{"compound": "Sr-doped polar orthorhombic ZrO2 (Pca2₁) with Sr on 3.12% of cation sites and charge-compensating vacancies on 1.56% of O sites", "system": "Zr31SrO63 SQS (one configuration), (111) film, in-plane strain -3% biaxial, single domain, long axis labelled 1, polarization axis labelled 3 with its sense taken from the fluorite parent", "method": "GGA-PBEsol", "remark": "not checked against measurements", "elastic constant C11 [GPa]": 397, "elastic constant C22 [GPa]": 356, "elastic constant C33 [GPa]": 330, "elastic constant C23 [GPa]": 114, "elastic constant C13 [GPa]": 133, "elastic constant C12 [GPa]": 171}
{"compound": "monoclinic gallium sesquioxide", "system": "Va_O-Va_O associate, charge 0, on the O site with 3 Ga at 1.84 to 1.94 Å, atom: O with 4 Ga at 1.93 to 2.07 Å, 3.0 Å from the defect", "method": "r2SCAN ΔSCF", "remark": "such values missed their lab check", "core-level O 1s binding-energy shift (relative to the same site in the perfect crystal) [eV]": -0.38, "core-level O 1s binding-energy shift (relative to the mean over O's sites in the perfect crystal) [eV]": -0.28, "initial-state part of the O 1s shift (relative to the same site in the perfect crystal) [eV]": -0.24, "final-state (screening) part of the O 1s shift (relative to the same site in the perfect crystal) [eV]": -0.14}
{"compound": "amorphous In-Ga-Zn oxide (In:Ga:Zn = 1:3:2)", "system": "O atom (neighbours Ga at 1.86 Å (which has 4 O), Ga at 1.87 Å (4 O), Zn at 2.16 Å (4 O), Zn at 2.33 Å (4 O)), defect-free, quenched sample 2, rearranged to a lower form, 1 eV broadening, energy scale calibrated to ZnO's measured peak", "method": "r2SCAN with a full core hole", "remark": "such values missed their lab check; a learned potential made the glass", "onset of the O K-edge absorption (where the cross-section reaches 0.25 Mb) [eV]": 532.73, "centroid of the O K-edge absorption (over 528 to 548 eV) [eV]": 538.52, "peak energy of the O K-edge absorption (1st of 3 peaks) [eV]": 534.6, "peak energy of the O K-edge absorption (2nd of 3 peaks) [eV]": 537.2, "peak energy of the O K-edge absorption (3rd of 3 peaks) [eV]": 545.7}
{"compound": "Ti2AlN", "space_group": "P6_3/mmc", "system": "migration of the ruthenium interstitial", "method": "HSE06 on r2SCAN geometries", "remark": "not checked against measurements; a hybrid on so coarse a k-mesh is unreliable in a metal", "migration barrier (within the (001) plane) [eV]": 0.43}
{"compound": "α-gallium mononitride", "system": "Va_N defect, charge +2, spin 1/2, about C3v symmetry, nucleus: N with 4 Ga at 1.90 to 1.97 Å, 1.9 Å from the atom with the most spin, mean of 3 alike", "method": "r2SCAN on HSE06 geometries", "remark": "this charge is never the stable one", "quadrupole coupling eQVzz/h of ¹⁴N [MHz]": 0.67, "net spin on the atom (in its Voronoi cell) [electrons]": 0.029}
{"compound": "tetragonal (P42/nmc) HfO2 with W on 6.25% of the cation sites and compensating vacancies on 3.12% of the cation sites", "system": "stress-free, one quasi-random Hf29W2O64 cell", "method": "r2SCAN+rVV10", "remark": "the tetragonal cell is distorted, and is tetragonal only on average; the cell is held, and may deform if free", "effective polar phonon frequency [cm-1]": 242}
{"compound": "hexagonal lanthanum sesquioxide", "system": "vanadium substitutional on lanthanum, lowest formation energy configuration for each q", "method": "HSE", "remark": "not checked against measurements", "transition level above valence band (+2/+1) [eV]": 2.50, "pressure coefficient of the transition level's height above the valence band (+2/+1) [meV/GPa]": -39, "pressure coefficient of the transition level's depth below the conduction band (+2/+1) [meV/GPa]": 44}
{"compound": "copper", "space_group": "Fm-3m", "system": "F-P pair (F on Cu's site and P on Cu's site), 108-site supercell, 3.05 Å apart, on lattice sites 2.53 Å apart, sharing no host neighbours", "method": "r²SCAN", "shortest P-Cu distance [Å]": 2.44, "displacement of P off the lattice site [Å]": 0.06}
{"compound": "the aqueous conversion of [Cu(C3H4N2)2(H2O)4]²⁺ (octahedral, doublet, ligand bound by 2 ring N, protonated at ring N ×2) to [Cu(C3H4N2)2(H2O)3]²⁺ (square pyramidal, doublet, ligand bound by 2 ring N, protonated at ring N ×2)", "system": "balanced by liquid water; ligand, in any protonation state: imidazole", "method": "LC-ωPBE-D3(BJ)/SMD//B3LYP-D4 with no outer waters", "remark": "not checked against measurements", "standard Gibbs energy change at 25 °C [kJ/mol]": -5.3}
{"compound": "gas-phase dissociation MgMeCl → MgMe + Cl", "method": "B2GP-PLYP-D3(BJ)//ωB97X-D3(BJ)", "remark": "not checked against measurements", "bond dissociation energy at 0 K [eV]": 4.84}
{"compound": "amorphous InGaZnO_x (In/Ga/Zn molar ratio 1/1/4)", "system": "H atom (neighbours Zn at 1.67 Å (which has 3 O), Zn at 1.79 Å (4 O); nearest O at 2.96 and 2.98 Å) at an O vacancy holding two H (charge +2; as one H on metal and a hydroxyl; the missing O was bonded to 4 Zn; nearest metals Zn at 2.0 Å, Zn at 2.3 Å, Zn at 2.3 Å, Zn at 2.3 Å and Zn at 3.5 Å)", "method": "r²SCAN", "remark": "such values missed their lab check, which had only other elements; a learned potential made the glass", "quadrupole coupling C_Q of ²H [MHz]": 0.046, "field-gradient asymmetry η": 0.62}
{"compound": "H interstitial at the coincidence-site interface between Si-terminated CoSi2(111) and N-terminated WC-type TaN(0001)", "system": "optimal segregation site, A = 0.86 nm² per solute, coincidence lattice of 7:12 surface meshes, azimuthal rotation 10.9°, TaN strained by -2.2% and -2.2%", "method": "r²SCAN", "remark": "an idealized interface, with no sites tried inside the TaN; a lower structure may exist; the clean interface may be only metastable", "shortest H-N distance from the solute [Å]": 1.02, "Bader charge of the H solute [e]": 0.33, "Voronoi volume of the H solute [Å³]": 8.3}
{"compound": "amorphous InGaZnO_x (In/Ga/Zn molar ratio 10/1/1)", "system": "O atom (bonded to 4 In; 2.69 Å from the defect) at an O vacancy holding two H (charge +2; as one H on metal and a hydroxyl; the missing O was bonded to 4 In; nearest metals In at 2.1 Å, In at 2.2 Å, In at 2.3 Å, In at 2.3 Å and In at 3.4 Å)", "method": "HSE06 on r2SCAN geometries", "remark": "such values missed their lab check; a learned potential made the glass; the sign means little, as η is near 1", "quadrupole coupling C_Q of ¹⁷O [MHz]": -1.47}
{"compound": "Zr3Al", "space_group": "Pm-3m", "system": "(001) top surface, current in that plane and perpendicular to [100], single crystal with fully diffuse surfaces", "method": "r2SCAN + a Boltzmann size-effect model", "remark": "not checked against measurements; its bulk resistivity comes from a calculation that missed its lab check", "square-wire resistivity at 295 K (5 nm wide) [μΩ cm]": 66.3, "square-wire resistivity at 295 K (10 nm wide) [μΩ cm]": 50.0, "square-wire resistivity at 295 K (20 nm wide) [μΩ cm]": 42.4}
{"compound": "H_i near the a-ZrO2/a-Al2O3 interface", "system": "2.7 Å from interface 1 in a-Al2O3, bonded to 1 O for q = +1 and to 1 Al for q = -1", "method": "HISS", "remark": "one site in one model; the same calculation in HSE06 missed its lab check", "transition level above valence band of amorphous ZrO2 (+1/-1) [eV]": 4.74}
{"compound": "gaseous CoOBr2⁻", "system": "quintet, anion of: dibromooxocobalt", "method": "ωB97X-D3(BJ)", "zero-point energy [eV]": 0.107}